LiGaB2O5 [Pna21] by r²SCAN => V/N 10.7 A^3/atom
U2ReOs2 [Immm] by the learned potential PET-OMATPES, at its own relaxed structure and not DFT's => equilibrium volume predicted by a machine-learned interatomic potential 18.78 A^3/atom, MLFF-predicted E$_{form}$ after MLFF relaxation 0.016 eV per atom, ML-potential decomposition energy (negative if stable, all structures relaxed with the same potential) 177 meV/atom
LiMgVF$_{7}$ [P1], element: Li by r2SCAN+U => average Li binding energy 5.17 eV per atom, average open-circuit voltage (OCV) for full lithium removal 5.17 V, relative volume increase over the lattice with all lithium extracted -4.9 %, decomposition energy after full lithium extraction (negative if stable) 62 meV/atom, V$_{avg}$ for complete Li removal 5.17 V
TmMg$_{3}$ [P6$_{3}$/mmc] by r²SCAN => Tm d-projected density of states at the Fermi level 2.22 per eV per Tm atom
RuBe [Pm$\bar{3}$m] by PBE => shear modulus G 105.6 GPa, Young's modulus E 274 GPa
Cs3RbO2 [R-3m] by HSE06 => calculated smallest direct gap 1.67 eV
HfZr$_{2}$Se$_{2}$S$_{4}$ [P$\bar{3}$m1] by r2SCAN+rVV10 => net magnetization 0.00 μB per atom
La$_{2}$Co$_{3}$Si [R$\bar{3}$m] by r²SCAN => net magnetization 0.05 μB per atom
La$_{2}$BrCl$_{2}$ [C2/m] by HSE06 => calculated smallest direct gap 0.88 eV
LiVO$_{2}$F$_{2}$ [I4$_{1}$md] by r2SCAN+rVV10 => formation energy per atom -2.85 eV per atom
Sc$_{3}$CNHCl [P2/m] by r2SCAN+rVV10 => formation energy per atom -1.56 eV per atom
CsScO2 [C2/c] by r²SCAN => net magnetization 0.00 μB per atom
KScSi$_{2}$O$_{5}$(OH)$_{2}$ [P2$_{1}$] by r2SCAN+rVV10 => net magnetization 0.00 μB per atom
VMoNF$_{5}$ [Pc] by r2SCAN+rVV10 => net magnetization 0.38 μB per atom
Rb$_{3}$Co$_{3}$F$_{14}$ [C2/m] by r2SCAN+U => calculated bandgap energy 0.95 eV
elpasolite K$_{2}$NaInF$_{6}$ by PBE0 => V/N 16.0 A^3/atom